DFT results

With PBEsol, we obtain for Sr2Cu2ZrSe5 (C2/m, #12) (remark: without LO-TO splitting) a maximum zone-center phonon frequency (no LO-TO splitting) of 219 cm^-1.
Calculations on ZnAl2O4 spinel (Fd-3m) (-2.25% uniaxial strain along [110]) with HSE06 yield a ρ of 4.666 g/cm³, a mean nearest-neighbor separation of 1.904 angstrom, a distance from aluminum to the closest atom in its first coordination shell of 1.894 angstrom, a distance from aluminum to the furthest atom in its first coordination sphere of 1.923 angstrom and a mean transverse strain ε_trans of 0.599 %. Experiment gives unstrained ZnAl2O4 (gahnite, cubic spinel, Fd-3m) a density of 4.6 g/cm³ (mineral, specific gravity).
With HSE06, we obtain for Mg2CdZnO4 (P-4m2) (+3% biaxial strain in the (001) plane, other dimensions held) a calculated E_g^dir of 2.776 eV.
With GFN1-xTB (tight binding), we obtain for SnSi (Cm) an atomic volume of 26.9 Å^3/atom.
Calculations on Zr3PdPt2Zn3In3 (Imm2) with r²SCAN+D3(BJ)-ATM yield a DOS near E_F (about ±0.4 eV) of 0.346 states/eV per atom.
With PET-OMAD-S (machine-learned potential), we obtain for WPt2 (Immm) an atomic volume of 15.0 Å^3/atom.
With HSE06, we obtain for TiIrCoAl (F-43m, #216) a DOS near E_F (about ±0.2 eV) of 0.205 states/eV per atom, a spin polarization P close to the Fermi level of 100 % and a largest local spin magnetic moment μ_spin of 1.604 Bohr magnetons.
With B3PW91, we obtain for Al2WO6 (P-31m) a calculated E_g^dir of 4.573 eV.
Calculations on Sr3CaH8 (I4/mmm, #139) with SevenNet-0 (machine-learned potential) yield a ΔH_f of -0.60 eV per atom.
Calculations on FePdPt2 (P4/mmm, #123) (-1.5% axial strain in the [110] direction) with PET-OMat-S (machine-learned potential) yield an E_strained − E_unstrained of 2.491 meV per atom and an axial stress under uniaxial loading (tensile positive) of -3.756 GPa.
With MACE-MPA-0 (machine-learned potential), we obtain for Nb3Ta2Mo4 (P-3m1, #164) (remark: without LO-TO splitting) a maximum zone-center phonon frequency (no LO-TO splitting) of 229 cm^-1.
With r2SCAN, we obtain for RuRh2In2Ga (I4/mmm) an atomic volume of 15.5 Å^3/atom.
Calculations on Sr2Ru (Fm-3m) with PBEsol yield an atomic volume of 30.0 Å^3/atom.
With PBEsol, we obtain for Hf2NbC2N (I4mm, #107) (remark: without LO-TO splitting) a maximum zone-center phonon frequency (no LO-TO splitting) of 626 cm^-1.
Calculations on SrVF6 (R-3m, #166) with revPBE0 yield a lowest zone-centre optic mode frequency (negative when imaginary) of -604.3 cm^-1.
With SOGGA, we obtain for Ru5Ge (P2/m, #10) a calculated band-gap energy of 0.00 eV.
Calculations on Cu2In (C2/c, #15) with PBEsol yield a lowest zone-centre optic mode frequency (negative when imaginary) of 46.28 cm^-1.
Calculations on CaMg3Se4 (Cm, #8) (-1.2% axial strain in the [010] direction) with vdW-DF3-opt1 yield an E_strained − E_unstrained of 0.439 meV per atom and an axial stress under uniaxial loading (tensile positive) of -0.417 GPa.
Calculations on Mo6RuCu (Pm-3, #200) with HISS yield a calculated band-gap energy of 0.00 eV.
With PBEsol, we obtain for Ag2ZnBr4 (I-4) a Debye temperature Θ_D from the average sound velocity of 118.2 K.
Calculations on RbSr2TaO5 (Immm, #71) with mBEEF yield a CBM effective mass of 1.48 m_0.
With r2SCAN, we obtain for LaYSeP (R3m, #160) an electron-phonon resistivity at 300 K of 20.3 μΩ·cm.
With HSE06, we obtain for Li2InBiTe4 (P2/m) an atomic volume of 28.2 Å^3/atom.
With r2SCAN, we obtain for Cs2RbAuC4N4 (Cc, #9) (remark: doubtful) a direction-averaged hole mass m_h (harmonic mean) of 7.494 m_0.